Simulation summary

Crystal & System & Functional & Remark & Impurity segregation energy with respect to a substitutional lattice site in bulk TiSi₂ (negative if bound) [eV] \\
\hline
S_Si substitutional defect at the (131) twin boundary in C54-type TiSi₂ & on the Si site 0.4 Å from the boundary plane, 1 solute atom per 0.73 nm², a < b < c setting & r²SCAN & not checked against measurements & -0.26 \\